Calculated properties

Br2C2Ir2La3 (Immm) was studied in r²SCAN+rVV10, where its mean atomic volume equals 22.4 Å³/atom.